DFT results

Formula	Symmetry	Functional	Formation energy [eV/atom]
BaNi2Sn2	Cmcm	DFT (r2SCAN)	-0.41